Sr2CuF6 in Cmce, no. 64 by r²SCAN+rVV10 -> modulus of rigidity (G) 32 GPa, elastic modulus 83 GPa
K3Cr(O2)4 in I-42m by r²SCAN+U -> modulus of rigidity (G) 21 GPa, elastic modulus 53 GPa
Ag2Ga2TeS3 in C2, no. 5 by an optimally tuned hybrid (PBE-based) -> tuned percentage of short-range HF exchange 30.9 %, Wannier spread Ω of the orbital used for tuning 3.06 Å²
Lu2ZrO5 in C2/c, no. 15 by r²SCAN -> volume per atom 13.8 Å³ per atom
YPd7Au4 in P4/mmm, no. 123 by r²SCAN -> E_f -0.36 eV/atom
Sn3WO6 in C2/c by r²SCAN+rVV10 -> theoretical smallest valence-to-conduction band separation at the same k-point 2.09 eV
Ag2Ga2SeS3 in C2 by an optimally tuned hybrid (PBE-based) -> tuned percentage of short-range HF exchange 27.2 %, Wannier spread Ω of the orbital used for tuning 2.16 Å²
Pb(HCO2)2 in P212121, no. 19 by r²SCAN+rVV10 -> ρ_calc 4.81 g cm⁻³, E_compound − E_competing phases 133 meV per atom, cohesive energy E_c 4.92 eV/atom